Computed values

ScHf₂IrGeAs (#59) was studied in DFT (r2SCAN), where its calculated density equals 10.71 g/cm³, its ΔE vs. competing phases equals 22 meV atom⁻¹, its atomization energy per atom equals 6.22 eV/atom and its total density of states (TDOS) at EF equals 0.31 per eV per atom. Pd₅InTe₂ (#139) was studied in DFT (r2SCAN), where its bulk elastic modulus equals 49 GPa. Within hybrid DFT (HSE06), Bi₃SbS₆ (#6) is found to have a calculated band gap Eg of 1.6 eV. the Sr₄Mg₂WTeO₁₂(100) surface (#2) was studied in r2SCAN+rVV10, where its surface energy equals 1.6 J m-2.